[r2SCAN meta-GGA] α-Al2O3, carbon in an interstitial position, charge -2: C–Al distance (4th nearest Al atom) = 1.98 Å, spring constant along the line from carbon to the 4th closest aluminum atom = 6.9 eV/Å²